Computed values

crystal, symmetry, system, method, remark, result
PtCu, "I4_1/amd, no. 141", "neutral copper monovacancy, 32-atom supercell, Pt-rich conditions", HSE06, doubtful: it includes the strain energy of another functional's geometry, defect formation enthalpy ΔH_f 1.21 eV
MgCd2O3, "Cmc2_1, no. 36", "(100) surface, 5.3-Å-thick slab", SevenNet-l3i5+D3(BJ) (machine-learned potential), -, E_surf 1.06 J m⁻²
FeCo4Ga3, "P4/mmm, no. 123", "nickel replacing iron, 1 of 4 replaced", r2SCAN, -, density of states within about 0.4 eV of the Fermi energy 0.413 states/eV per atom; spin polarization near E_F -0.64 %; largest atomic spin magnetic moment 3.073 μB
LaCoC, "P2_1/c, no. 14", "(010) surface, 6.2-Å-thick slab", r²SCAN+rVV10, -, electron affinity (EA) 2.34 eV
Zn6S3Se2Te, "Cm, no. 8", "neutral zinc monovacancy (next to 1 S, 1 Se and 2 Te), 36-atom supercell, referenced to the pure elements", r2SCAN, -, defect formation enthalpy ΔH_f 2.38 eV
K2FeO6I, "Fm-3m, no. 225", "neutral oxygen monovacancy, 40-atom supercell", r2SCAN, not the ground state, average outward movement of the atoms coordinating the defect site 0.085 Å; maximum change in position of a host atom 0.270 Å
wurtzite BP, -, "neutral phosphorus-on-boron antisite, 36-atom supercell, B-rich conditions", AM05, doubtful: it includes the strain energy of another functional's geometry, defect formation enthalpy ΔH_f 4.28 eV
CaIn3, "P6_3/mmc, no. 194", "neutral calcium-on-indium antisite, 24-atom supercell, Ca-rich conditions", r2SCAN, -, defect formation enthalpy ΔH_f -0.71 eV
Ta4ZnC2P, "P-6m2, no. 187", "indium replacing zinc, 1 of 4 replaced", r2SCAN, -, substitution energy E_sub -0.16 eV
SnGe2STe2, "Pm, no. 6", "nitrogen replacing sulfur (next to 4 Ge and 2 Sn), 1 of 4 replaced", OFR2, -, calculated largest spacing between adjacent energy levels near the Fermi level 0.614 eV; calculated gap between the highest occupied and lowest unoccupied levels 0.000 eV
ordered In0.6Ga0.2Al0.2As0.6Sb0.4, "Cm, no. 8", -, HSE06, doubtful: it includes the strain energy of another functional's geometry, ΔH_mix relative to Ga4AlAs3Sb2 (R3m) and In4AlAs3Sb2 (R3m) 10.71 meV/atom
ScCu9In2, "C2/m, no. 12", "neutral indium monovacancy, 36-atom supercell, referenced to the pure elements", r2SCAN, doubtful, defect formation enthalpy ΔH_f 1.30 eV